DFT results

Compound; System; Functional; Result
Ti(NMe2)4 adsorbed on bare Ni(111); coverage 1.20 per nm², intact; r²SCAN+rVV10; "closest bonding distance of adsorbate Ti to surface Ni 2.66 angstrom; closest bonding distance of adsorbate N to surface Ni 2.04 angstrom; largest adsorption-induced change in Ti-N bond length 0.100 angstrom; largest adsorption-induced change in C-N bond length 0.025 angstrom"
Ti(OMe)4 adsorbed on bare NiAl(110); coverage 1.08 per nm², intact; r²SCAN+rVV10; "closest bonding distance of adsorbate Ti to surface Ni 2.29 angstrom; closest bonding distance of adsorbate O to surface Al 1.84 angstrom; largest adsorption-induced change in Ti-O bond length 0.252 angstrom; largest adsorption-induced change in C-O bond length 0.026 angstrom"